r²SCAN run on IrHfLiGe [F-43m] finished: elastic constant C44 = 108.9 GPa, Poisson's ratio (Hill average) = 0.302, longitudinal speed of sound in a polycrystal = 4.647 km/s, transverse speed of sound in a polycrystal = 2.475 km/s, elastic Debye temperature = 333.4 K
MACE-MPA-0 (machine-learned potential) run on FeCr3V2 [R-3m] finished: elastic constant C44 = 69.67 GPa, Poisson's ratio (Hill average) = 0.334, longitudinal speed of sound in a polycrystal = 6.323 km/s, transverse speed of sound in a polycrystal = 3.157 km/s, elastic Debye temperature = 457.6 K
GGA-PBEsol run on SrCuSb [P4/nmm], on the lattice of SrCuBi (remark: doubtful: differences from other cells or methods may come from unequal k-meshes, smearings or other settings) finished: elastic constant C44 = 24.21 GPa
MACE-MPA-0 (machine-learned potential) run on TiGeO4 [I-4], using the SiGeO4 cell parameters finished: elastic constant C44 = 6.54 GPa, Poisson's ratio (Hill average) = 0.353, longitudinal speed of sound in a polycrystal = 3.584 km/s, transverse speed of sound in a polycrystal = 1.708 km/s, elastic Debye temperature = 225.7 K
GGA-PBEsol run on Cd2SeTe [R3m] finished: elastic constant C44 = 12.37 GPa, Poisson's ratio (Hill average) = 0.357, longitudinal speed of sound in a polycrystal = 3.374 km/s, transverse speed of sound in a polycrystal = 1.589 km/s, elastic Debye temperature = 169.2 K
SevenNet-0 (machine-learned potential) run on Fe4Mn2SiGe [P4/mmm] finished: elastic constant C44 = 117.1 GPa, Poisson's ratio (Hill average) = 0.360, longitudinal speed of sound in a polycrystal = 6.115 km/s, transverse speed of sound in a polycrystal = 2.861 km/s, elastic Debye temperature = 427.8 K
MACE-MPA-0 (machine-learned potential) run on CoGd6Te2 [P-62m] finished: elastic constant C44 = 34.20 GPa, Poisson's ratio (Hill average) = 0.294, longitudinal speed of sound in a polycrystal = 3.361 km/s, transverse speed of sound in a polycrystal = 1.815 km/s, elastic Debye temperature = 200.9 K
MACE-MPA-0 (machine-learned potential) run on BiCuO2 [P6_3/mmc] finished: elastic constant C44 = 14.87 GPa, Poisson's ratio (Hill average) = 0.380
GFN1-xTB (tight binding) run on Ir8Ni [I4/mmm] finished: elastic constant C44 = 64.80 GPa, Poisson's ratio (Hill average) = 0.319, longitudinal speed of sound in a polycrystal = 3.633 km/s, transverse speed of sound in a polycrystal = 1.871 km/s, elastic Debye temperature = 252.2 K
MACE-MPA-0 (machine-learned potential) run on PbGeSO6 [P312] finished: elastic constant C44 = 40.01 GPa, Poisson's ratio (Hill average) = 0.294, longitudinal speed of sound in a polycrystal = 5.594 km/s, transverse speed of sound in a polycrystal = 3.020 km/s, elastic Debye temperature = 434.5 K
SevenNet-0 (machine-learned potential) run on Ni5Co [P-62m] finished: elastic constant C44 = 69.13 GPa, Poisson's ratio (Hill average) = 0.333, longitudinal speed of sound in a polycrystal = 6.089 km/s, transverse speed of sound in a polycrystal = 3.049 km/s, elastic Debye temperature = 459.3 K
PET-OMat-S (machine-learned potential) run on Cd3AuCa [I4mm] finished: elastic constant C44 = 18.99 GPa, Poisson's ratio (Hill average) = 0.407
MACE-MPA-0 (machine-learned potential) run on Al3Fe2 [P-3m1] (remark: not the ground state) finished: elastic constant C44 = 60.02 GPa, Poisson's ratio (Hill average) = 0.308, longitudinal speed of sound in a polycrystal = 6.329 km/s, transverse speed of sound in a polycrystal = 3.334 km/s, elastic Debye temperature = 457.9 K
PET-OMat-S (machine-learned potential) run on VAl4 [I4/m] finished: elastic constant C44 = 68.95 GPa, Poisson's ratio (Hill average) = 0.290, longitudinal speed of sound in a polycrystal = 6.845 km/s, transverse speed of sound in a polycrystal = 3.724 km/s, elastic Debye temperature = 497.6 K
r²SCAN run on Fe3Cr [Pm-3n] (remark: doubtful) finished: elastic constant C44 = 74.30 GPa, largest spin moment on one atom = 2.810 μB, Poisson's ratio (Hill average) = 0.203, longitudinal speed of sound in a polycrystal = 6.110 km/s, transverse speed of sound in a polycrystal = 3.730 km/s, elastic Debye temperature = 533.4 K
MACE-MPA-0 (machine-learned potential) run on ZnSc2 [I4/mmm] finished: elastic constant C44 = 52.74 GPa, Poisson's ratio (Hill average) = 0.258, longitudinal speed of sound in a polycrystal = 4.688 km/s, transverse speed of sound in a polycrystal = 2.678 km/s, elastic Debye temperature = 321.0 K
GGA-PBEsol run on GaIn4Sb4As [I-4m2] finished: elastic constant C44 = 29.15 GPa, Poisson's ratio (Hill average) = 0.291, Vickers hardness (empirical estimate) = 3.380 GPa, longitudinal speed of sound in a polycrystal = 3.672 km/s, transverse speed of sound in a polycrystal = 1.992 km/s, elastic Debye temperature = 208.2 K
PET-OMat-S (machine-learned potential) run on Al4Ag3LiBa2 [P-4m2] finished: elastic constant C44 = 12.07 GPa, Poisson's ratio (Hill average) = 0.398, longitudinal speed of sound in a polycrystal = 3.396 km/s, transverse speed of sound in a polycrystal = 1.399 km/s, elastic Debye temperature = 163.1 K
EAM (force field) run on AlPt4 [I4/m] finished: elastic constant C44 = 75.15 GPa, Poisson's ratio (Hill average) = 0.389, longitudinal speed of sound in a polycrystal = 4.327 km/s, transverse speed of sound in a polycrystal = 1.847 km/s, elastic Debye temperature = 252.0 K
PET-OMAD-S (machine-learned potential) run on SnCdPbSe3 [P3m1] finished: elastic constant C44 = 30.34 GPa, Poisson's ratio (Hill average) = 0.316, longitudinal speed of sound in a polycrystal = 3.424 km/s, transverse speed of sound in a polycrystal = 1.775 km/s, elastic Debye temperature = 200.7 K
SevenNet-l3i5 (machine-learned potential) run on MgSn3S2Se2 [R-3m] finished: elastic constant C44 = 32.97 GPa, Poisson's ratio (Hill average) = 0.322, longitudinal speed of sound in a polycrystal = 3.974 km/s, transverse speed of sound in a polycrystal = 2.036 km/s, elastic Debye temperature = 234.0 K
GGA-PBEsol run on Cs2AgAuS2 [P-6m2] finished: elastic constant C44 = 15.40 GPa, Poisson's ratio (Hill average) = 0.340, longitudinal speed of sound in a polycrystal = 3.053 km/s, transverse speed of sound in a polycrystal = 1.503 km/s, elastic Debye temperature = 165.2 K
EAM (force field) run on CuCo3TiTa [R3m] finished: elastic constant C44 = 62.33 GPa, Poisson's ratio (Hill average) = 0.325, longitudinal speed of sound in a polycrystal = 5.148 km/s, transverse speed of sound in a polycrystal = 2.620 km/s, elastic Debye temperature = 371.0 K
SevenNet-0 (machine-learned potential) run on CrZr3N4 [R-3m] finished: elastic constant C44 = 92.19 GPa, Poisson's ratio (Hill average) = 0.346, longitudinal speed of sound in a polycrystal = 6.847 km/s, transverse speed of sound in a polycrystal = 3.323 km/s, elastic Debye temperature = 495.2 K
MACE-MPA-0 (machine-learned potential) run on Pd4ScCa2Ge3 [P-4m2] finished: elastic constant C44 = 24.28 GPa, Poisson's ratio (Hill average) = 0.367, longitudinal speed of sound in a polycrystal = 4.087 km/s, transverse speed of sound in a polycrystal = 1.874 km/s, elastic Debye temperature = 232.7 K
PET-MAD-S 1.6 (machine-learned potential) run on InCuAgY3Al3 [P-6] finished: elastic constant C44 = 64.53 GPa, Poisson's ratio (Hill average) = 0.255, longitudinal speed of sound in a polycrystal = 4.994 km/s, transverse speed of sound in a polycrystal = 2.865 km/s, elastic Debye temperature = 342.5 K
GGA-PBEsol run on ZrTiGe2Se2 [P4mm], on the lattice of ZrTiSi2Se2 finished: elastic constant C44 = 91.41 GPa, Poisson's ratio (Hill average) = 0.240, longitudinal speed of sound in a polycrystal = 5.989 km/s, transverse speed of sound in a polycrystal = 3.503 km/s, elastic Debye temperature = 450.9 K
MACE-MPA-0 (machine-learned potential) run on FeRb2Se2O6 [R-3m], using the K2FeSe2O6 cell parameters finished: elastic constant C44 = 17.23 GPa, Poisson's ratio (Hill average) = 0.335, longitudinal speed of sound in a polycrystal = 4.564 km/s, transverse speed of sound in a polycrystal = 2.272 km/s, elastic Debye temperature = 299.7 K
PET-OMat-S (machine-learned potential) run on Li2SiSO6 [R3] finished: elastic constant C44 = 20.76 GPa, Poisson's ratio (Hill average) = 0.257
PET-OMat-S (machine-learned potential) run on Ga2Al2Sb3As [P3m1] finished: elastic constant C44 = 24.76 GPa, Poisson's ratio (Hill average) = 0.251, Vickers hardness (empirical estimate) = 4.444 GPa, longitudinal speed of sound in a polycrystal = 4.370 km/s, transverse speed of sound in a polycrystal = 2.521 km/s, elastic Debye temperature = 273.1 K
SevenNet-0 (machine-learned potential) run on ScZr2Mg2 [I4/mmm] (remark: doubtful: it relaxed to a cell whose proportions differ from the given one's by over 8%) finished: elastic constant C44 = 19.53 GPa, Poisson's ratio (Hill average) = 0.424, longitudinal speed of sound in a polycrystal = 4.526 km/s, transverse speed of sound in a polycrystal = 1.645 km/s, elastic Debye temperature = 195.3 K
EAM (force field) run on Fe8CoNi [P3m1] finished: elastic constant C44 = 31.63 GPa, Poisson's ratio (Hill average) = 0.377, longitudinal speed of sound in a polycrystal = 4.418 km/s, transverse speed of sound in a polycrystal = 1.965 km/s, elastic Debye temperature = 290.9 K